DFT results

model SiOCH: methylated a-SiO$_{2}$, 2.8 Si-CH$_{3}$ nm⁻², 1.4 OH nm⁻², reaction O-[C3H9Si]* + MoO2Cl2 → O-MoOCl2(O[C3H9Si])* at a full inhibitor layer of (dimethylamino)trimethylsilane (bound by SiMe3(NMe2) + H* → SiC3H9* + C2H7N; 0.7 per nm²), 1.45 nm² of surface per supercell by r2SCAN+rVV10 (remark: not checked against measurements; one patch of a glass that a learned potential made; the slab may have a lower form) => transition-state energy (relative to the separated reactants) 0.96 eV, activation barrier (from the adsorbed state) 1.43 eV, reaction energy (from the separated reactants to the adsorbed products) -0.64 eV